According to MACE-MPA-0 (machine-learned potential), Ag5CuSn2 (#25) (remark: without LO-TO splitting) has a highest-frequency Γ mode without LO–TO splitting of 142 1/cm.